{"compound": "Al₃In₂Sc₂MnO₁₂", "space_group": "P-6m2, No. 187", "system": "transition: Néel", "method": "HSE06 fit to orders", "θCW (HSE06, fit to magnetic configurations) [K]": -889}